[r2SCAN] C (Fd-3m), Ge on C's site next to N on C's site, charge 0, Cs symmetry, atom: the defect's N, with 2 C and 1 Ge as neighbours: Einstein frequency along the stiffest axis (all other atoms fixed) = 1062 cm⁻¹, second-highest vibrational wavenumber from the single-atom partial Hessian (all other atoms frozen) = 981 cm⁻¹, lowest vibrational wavenumber from the single-atom partial Hessian (all other atoms frozen) = 691 cm⁻¹
[RPBE at r²SCAN's lattice] 4H-SiC, complex of S at the C position and a F interstitial defect, 4H polytype, charge 0, Cs symmetry, atom: the defect's F, with 3 Si, 1 S and 4 C as neighbours: Einstein frequency along the stiffest axis (all other atoms fixed) = 456 cm⁻¹